Relaxed structures from a DFT study of Cu(iPr-amd) adsorbed on Al-terminated θ-CuAl2(001) precovered with 1.1 iPr-amd per nm²

They can include metastable forms and reference structures, such as a clean host or a free molecule. Learned potentials proposed many of the starting structures, and made any amorphous part.

A slab (Al80C16Cu30H34N4), relaxed in rev-vdW-DF2 with the first 60 atoms held:
164
Lattice="13.5152 0 0 0 13.5152 0 0 0 25" pbc="T T F"
Al 2.275 0.068 6
Al 5.474 0.428 6
Al 13.447 2.275 6
Al 3.131 2.635 6
Al 7.681 2.771 6
Al 10.88 3.131 6
Al 5.338 4.978 6
Al 8.537 5.338 6
Al 13.087 5.474 6
Al 2.771 5.834 6
Al 10.744 7.681 6
Al 0.428 8.041 6
Al 4.978 8.177 6
Al 8.177 8.537 6
Al 2.635 10.384 6
Al 5.834 10.744 6
Al 10.384 10.88 6
Al 0.068 11.24 6
Al 8.041 13.087 6
Al 11.24 13.447 6
Cu 0 0 7.218
Cu 9.461 1.352 7.218
Cu 5.406 2.703 7.218
Cu 1.352 4.055 7.218
Cu 10.812 5.406 7.218
Cu 6.758 6.758 7.218
Cu 2.703 8.109 7.218
Cu 12.164 9.461 7.218
Cu 8.109 10.812 7.218
Cu 4.055 12.164 7.218
Al 3.987 0.924 8.435
Al 7.186 1.284 8.435
Al 11.736 1.419 8.435
Al 1.419 1.779 8.435
Al 9.393 3.627 8.435
Al 12.591 3.987 8.435
Al 3.627 4.122 8.435
Al 6.826 4.482 8.435
Al 1.284 6.33 8.435
Al 4.482 6.69 8.435
Al 9.033 6.826 8.435
Al 12.232 7.186 8.435
Al 6.69 9.033 8.435
Al 9.889 9.393 8.435
Al 0.924 9.529 8.435
Al 4.122 9.889 8.435
Al 12.096 11.736 8.435
Al 1.779 12.096 8.435
Al 6.33 12.232 8.435
Al 9.529 12.591 8.435
Cu 0 0 9.653
Cu 9.461 1.352 9.653
Cu 5.406 2.703 9.653
Cu 1.352 4.055 9.653
Cu 10.812 5.406 9.653
Cu 6.758 6.758 9.653
Cu 2.703 8.109 9.653
Cu 12.164 9.461 9.653
Cu 8.109 10.812 9.653
Cu 4.055 12.164 9.653
Al 2.277 0.102 10.809
Al 5.488 0.437 10.809
Al 13.405 2.305 10.762
Al 3.132 2.645 10.814
Al 7.678 2.81 10.784
Al 10.868 3.161 10.822
Al 5.336 4.99 10.842
Al 8.516 5.328 10.773
Al 13.062 5.472 10.844
Al 2.803 5.83 10.782
Al 0.408 7.995 10.778
Al 4.977 8.155 10.846
Al 8.217 8.511 10.774
Al 2.602 10.387 10.806
Al 5.828 10.711 10.783
Al 10.41 10.921 10.803
Al 0.068 11.23 10.82
Al 8.03 13.111 10.808
Al 10.764 7.659 10.851
Al 11.245 13.487 10.868
Cu 13.494 0.029 12.139
Cu 5.428 2.761 12.149
Cu 1.288 4.066 12.125
Cu 10.801 5.409 12.134
Cu 6.719 6.759 12.108
Cu 8.126 10.845 12.105
Cu 4.041 12.19 12.119
Cu 9.477 1.416 12.156
Cu 2.762 8.092 12.152
Cu 12.152 9.399 12.161
Al 1.473 1.781 13.037
Al 11.847 1.773 13.015
Al 9.088 3.758 13.015
Al 3.599 4.272 12.992
Al 1.175 6.406 12.972
Al 9.81 9.285 12.993
Al 4.237 9.908 12.999
Al 3.963 0.968 13.079
Al 7.175 1.246 13.051
Al 8.966 6.784 13.092
Al 6.723 9.056 13.06
Al 0.928 9.515 13.079
Al 12.058 11.731 13.093
Al 1.735 12.028 13.064
Al 6.336 12.271 13.069
Al 9.587 12.616 13.079
Al 12.624 4.34 13.45
Al 6.545 4.679 13.436
Al 4.542 6.762 13.367
Al 12.114 7.171 13.377
H 3.873 8.606 15.116
H 11.164 8.84 15.146
H 0.247 2.999 15.164
H 7.045 3.051 15.2
N 12.817 4.8 15.35
N 6.121 4.867 15.339
N 4.841 6.823 15.309
N 11.975 6.978 15.325
H 4.754 2.608 15.913
H 2.182 7.092 15.9
C 13.489 3.65 16.022
C 6.646 3.659 16.039
H 1.935 4.584 16.029
C 5.499 5.868 15.987
C 12.461 5.921 15.999
C 4.166 7.969 15.975
C 11.446 8.195 16.001
H 9.423 7.417 16.112
H 13.401 9.129 16.182
H 11.635 2.552 16.266
H 6.037 9.019 16.332
H 8.594 4.543 16.411
C 2.829 7.603 16.631
C 5.554 2.774 16.652
C 1.319 3.954 16.69
H 1.859 3.005 16.84
C 10.129 7.967 16.754
C 5.062 8.877 16.825
C 12.474 9.036 16.769
H 5.984 1.794 16.91
C 12.54 2.777 16.852
C 7.872 3.892 16.93
H 2.316 8.526 16.947
H 4.586 9.867 16.906
H 12.068 10.05 16.909
H 9.675 8.942 16.993
H 13.037 1.823 17.087
H 8.367 2.925 17.116
C 5.587 5.945 17.495
C 12.692 6.029 17.489
H 2.928 6.952 17.512
H 5.096 3.186 17.563
H 1.233 4.446 17.668
H 0.156 6.499 17.669
H 10.241 7.413 17.697
H 12.227 3.233 17.801
H 6.498 6.499 17.773
H 5.234 8.508 17.845
H 12.726 8.639 17.761
H 7.638 4.339 17.905
H 5.651 4.956 17.948
H 4.732 6.462 17.931
H 12.69 5.053 17.975
H 11.936 6.65 17.971
